First-principles data

methylated a-SiO2 (SiOCH model) with 2.8 Si-CH3 and 1.4 OH per nm², reaction OH* + Si(OH)(OtBu)3 → C12H27O4Si* + H2O (Si(OH)(OtBu)3 = tris(tert-butoxy)(hydroxy)silane) at a full inhibitor layer of (dimethylamino)trimethylsilane (bound by SiMe3(NMe2) + H* → SiC3H9* + C2H7N; 0.7 per nm²), 1.45 nm² supercell, gas pressure 10 Pa by transition-state theory on ωB97M-V//r2SCAN+rVV10 (remark: not checked against measurements; one patch of a glass that a learned potential made; the slab may have a lower form; with estimated vibrations) => log10 of the net rate per site in s⁻¹, ignoring competing reactions (150 °C) -13.6, log10 of the net rate per site in s⁻¹, ignoring competing reactions (250 °C) -11.7, log10 of the net rate per site in s⁻¹, ignoring competing reactions (350 °C) -10.4
amorphous HfO2 film surface with an areal OH density of 6.7/nm², reaction O-[C4H12NSi]* + MoO2Cl2 → O-MoO2Cl* + [C4H12NSi]Cl at a full inhibitor layer of bis(dimethylamino)dimethylsilane (bound by SiMe2(NMe2)2 + H* → SiC4H12N* + C2H7N; 1.7 per nm²), less one molecule per cell,, 1.19 nm² supercell, gas pressure 10 Pa by transition-state theory on rev-vdW-DF2//r2SCAN+rVV10 (remark: not checked against measurements; one patch of a glass that a learned potential made; with estimated vibrations) => log10 of the net rate per site in s⁻¹, ignoring competing reactions (250 °C) -6.8, log10 of the net rate per site in s⁻¹, ignoring competing reactions (400 °C) -5.4, log10 of the net rate per site in s⁻¹, ignoring competing reactions (550 °C) -4.6
clean W(110) surface, reaction Ta(NMe2)5 → Ta(NMe2)4* + NMe2* (Ta(NMe2)5 = pentakis(dimethylamido)tantalum) at a full inhibitor layer of butanethiol (bound by BuSH → C4H9S* + ½ H2; 6.1 per nm²), less one molecule per cell,, 1.48 nm² supercell, gas pressure 10 Pa by transition-state theory on rev-vdW-DF2//r2SCAN+rVV10 (remark: not checked against measurements; from a constrained structure, not a true saddle; the final products' energy is unknown; the inhibitors move aside, over an unknown barrier; the reference layer relaxed to a lower form; with estimated vibrations) => log10 of the net rate per site in s⁻¹, ignoring competing reactions (150 °C) -95.9, log10 of the net rate per site in s⁻¹, ignoring competing reactions (250 °C) -78.7, log10 of the net rate per site in s⁻¹, ignoring competing reactions (350 °C) -67.1
TiN(111), with a full layer of O in the places of the next N, and H on one O in three, reaction O-H* + Hf(MeCp)2Me(OMe) → O-Hf(MeCp)2(OMe)* + CH4 (Hf(MeCp)2Me(OMe) = methoxo(methyl)bis(methylcyclopentadienyl)hafnium), 1.62 nm² cell, gas at 10 Pa by transition-state theory on rev-vdW-DF2//r2SCAN+rVV10 (remark: this method missed its lab check on sticking probabilities; a lower path may exist) => log10 of the net rate per site in s⁻¹, ignoring competing reactions (150 °C) -1.8, log10 of the net rate per site in s⁻¹, ignoring competing reactions (250 °C) -2.2, log10 of the net rate per site in s⁻¹, ignoring competing reactions (350 °C) -2.4, log10 of the net rate per site in s⁻¹, ignoring competing reactions (450 °C) -2.5
bare Ru(0001), reaction Ru(tmm)(CO)3 → C7H5O3Ru* + H* (by C-H scission; Ru(tmm)(CO)3 = tricarbonyl(trimethylenemethane)ruthenium) at a full inhibitor layer of butylsilane (bound by SiH3(nBu) → SiC4H10* + H2; 6.3 per nm²), 1.57 nm² cell, gas at 10 Pa by transition-state theory on r2SCAN+rVV10 (remark: not checked against measurements; a surface atom is drawn up, over an unknown barrier; from a constrained structure, not a true saddle; the final products' energy is unknown; the reference layer relaxed to a lower form; with estimated vibrations) => log10 of the net rate per site in s⁻¹, ignoring competing reactions (150 °C) -97.7, log10 of the net rate per site in s⁻¹, ignoring competing reactions (250 °C) -79.2, log10 of the net rate per site in s⁻¹, ignoring competing reactions (350 °C) -66.7
clean Cu(110) surface, reaction MoCl5 → MoCl4* + Cl* at a full inhibitor layer of (dimethylamino)trimethylsilane (bound by SiMe3(NMe2) → SiC5H14N* + ½ H2; 1.9 per nm²), 1.08 nm² supercell, gas pressure 10 Pa by transition-state theory on r2SCAN+rVV10 (remark: not checked against measurements; an unconfirmed saddle; the inhibitors move aside, over an unknown barrier; the product can fall back, so it assumes a further step that takes 1 s; with estimated vibrations) => log10 of the net rate per site in s⁻¹, ignoring competing reactions (250 °C) 2.7, log10 of the net rate per site in s⁻¹, ignoring competing reactions (400 °C) 2.3, log10 of the net rate per site in s⁻¹, ignoring competing reactions (550 °C) 2.0